Simulation summary

Calculations on MnNiAs4 in P2/m with r2SCAN yield a states at the Fermi level per eV per atom of its element (Mn 3d) of 0.60, a states at the Fermi level per eV per atom of its element (Ni 3d) of 0.42, a states at the Fermi level per eV per atom of its element (As 4s) of 0.036 and a states at the Fermi level per eV per atom of its element (As 4p) of 0.24.
Calculations on Pb2Sn3Se6 in C2/m with r²SCAN+rVV10 yield a states at the Fermi level per eV per atom of its element (Pb 6s) of 0.015, a states at the Fermi level per eV per atom of its element (Pb 6p) of 0.056, a states at the Fermi level per eV per atom of its element (Sn 5s) of 0.14, a states at the Fermi level per eV per atom of its element (Sn 5p) of 0.018 and a states at the Fermi level per eV per atom of its element (Se 4p) of 0.16.